DFT results

| Crystal | Space group | System | Theory | Remark | Result |
|---|---|---|---|---|---|
| Hf₀.₅Zr₀.₅O₂:Y (Pca2₁, 6.25% cation-site substitution, 1.56% of O sites vacant for charge balance) | - | -1% biaxial strain relative to the polar phase's (001) plane, lowest-energy orientation for this phase, one Hf₁₅Zr₁₅Y₂O₆₃ SQS cell | r2SCAN+rVV10 | - | effective coordination number of Y 6.4; mean bond length of Y 2.248 Å; effective coordination number of Hf 6.7; mean bond length of Hf 2.124 Å; effective coordination number of Zr 6.6; mean bond length of Zr 2.134 Å |
| AlH(acac) on Al/Ni-terminated NiAl(110) | - | acac: acetylacetonate | rev-vdW-DF2 | - | net Bader charge on the adsorbate 0.65 e; work function change on adsorption (one adsorbate per 0.94 nm²) -1.47 eV; highest harmonic wavenumber of the adsorbate 3120 cm-1 |
| the gas-phase dissociative ionization e⁻ + W(CO)4(PH3) → W(CO)4 + PH3⁺ + 2 e⁻ | - | - | r2SCAN-D4//ωB97X-D3(BJ) | not checked against measurements | thermochemical threshold energy at 0 K 11.30 eV |
| isolated neutral P–Ni atom pair | - | lowest-energy electronic solution found, vs. two non-interacting atoms | scalar-relativistic Hartree-Fock | not checked against measurements | interaction energy (1.8 Å apart) 2.592 eV |
| monoclinic hafnium(IV) oxide | P2₁/c, monoclinic | Li in an interstitial position (Liᵢ), defects of charge +1, no scattering by free electrons or holes, mean over crystal directions | HSE06 (partly with r2SCAN force constants) + T-matrix and Boltzmann transport | the same calculation in r2SCAN missed its lab check on dopants that give free carriers; the defect's scattering is probably a little low; the host's anharmonic force constants fit less well than usual; rough, as an atom is too loosely held to be harmonic | lattice thermal conductivity at 300 K (1e17 defects/cm³) 13.1 W/(m K); lattice thermal conductivity at 300 K (1e18 defects/cm³) 13.0 W/(m K); lattice thermal conductivity at 300 K (1e19 defects/cm³) 12.9 W/(m K); lattice thermal conductivity at 300 K (1e20 defects/cm³) 11.8 W/(m K); lattice thermal conductivity at 300 K (1e21 defects/cm³) 8.06 W/(m K) |
| unsupported 6-cation-layer Hf₀.₅Zr₀.₅O₂ (110) slab cleaved from the tetragonal P42/nmc phase | - | Miller indices referred to a 3.6 × 3.6 × 5.2 Å cell, alternating Hf and Zr planes, 2 HF adsorbed per 26 Å² cell on each surface | HSE06 on r2SCAN+rVV10 geometries | not checked against measurements; it may have no barrier to the lower form; sensitive to the arrangement of H; only metastable; the k-mesh can miss a band edge | electron affinity (from the bulk band edge, mean of both faces) 2.36 eV |
| incorporated water (one molecule, as H2O or two hydroxyls) in amorphous In-Ga-Zn-O with [In]:[Ga]:[Zn] = 2:1:1 | - | at a site beside a void where it rests at charge 0 as two hydroxyls, with O bonded to In at 2.15 Å, In at 2.18 Å, In at 2.45 Å, and O bonded to Zn at 1.95 Å, In at 2.11 Å, Fermi level at the conduction band minimum, against water vapour | HISS | a learned potential made the glass; not checked against measurements, and a related check on crystals missed; without dispersion; one site in one model | formation energy (charge 0) -0.78 eV |
| amorphous mixed oxide of indium, gallium and zinc in the atomic proportions 1:2:1 | - | H atom (neighbours Ga at 1.71 Å (which has 3 O); nearest O at 2.25 and 2.35 Å) with the most spin in its sphere at interstitial H (charge 0; as H on metal; nearest metals Ga at 1.7 Å, Ga at 2.7 Å, In at 2.9 Å, Ga at 3.0 Å and Ga at 3.1 Å) | HSE06 on r2SCAN geometries | a learned potential made the glass; this form is never the stable one in HSE06 | net s spin on the atom (in its PAW sphere) 0.260 electrons |